Q: What does MACE-MPA-0 (machine-learned potential) give for Ga5P4As in Cm?
A: The volume is 21.4 Å³ per atom.

Task: estimate the PBEsol result for a Zn-on-Al substitution (Zn_Al) in AlCNb2 MAX phase in P63/mmc (1 in 8).
Answer: substitution energy 0.70 eV